{"compound": "AuCu7Sn8", "space_group": "P2/m", "system": "neutral H interstitial, 32-atom cell", "method": "r²SCAN+SOC", "N(E) within ~0.4 eV of EF [states/eV per atom]": 0.311}
{"compound": "CaAg₂GeS₄", "space_group": "I222", "system": "(100) face, 6.8 Å thick film", "method": "hybrid DFT (HSE06)", "surface energy σ [J/m2]": 0.2}
{"compound": "orthorhombic WP₂", "system": "Te dopant on a P site (Te_P) (4-fold site), 1-in-24 replacement", "method": "DFT (PBEsol)", "N(E) within ~0.4 eV of EF [states/eV per atom]": 0.194}
{"compound": "D022 NbAl₃", "system": "Mg dopant on a Nb site (Mg_Nb), 1-in-9 replacement", "method": "PET-OMAD-S (machine-learned potential)", "substitution energy E_sub [eV]": 2.2}
{"compound": "Nb4AuSiC2", "space_group": "P-6m2", "system": "neutral Si-on-C antisite, 32-atom cell, from the pure elements", "method": "DFT (PBEsol)", "defect formation energy [eV]": 3.2}
{"compound": "Ba₅SbP₂", "space_group": "Fmmm", "system": "As dopant on a P site (As_P), 1-in-8 replacement", "method": "BEEF-vdW", "remark": "doubtful: it includes the strain energy of another functional's geometry", "substitution energy E_sub [eV]": -0.1}
{"compound": "Mn2GaGe", "space_group": "I4mm", "method": "DFT (PBEsol)", "remark": "without LO-TO splitting", "highest optical phonon frequency at Γ [1/cm]": 392}
{"compound": "InGa₃PAs₃", "space_group": "R3m", "system": "(11-20) face, 10.1 Å thick film", "method": "hybrid DFT (HSE06)", "electron affinity [eV]": 4.0}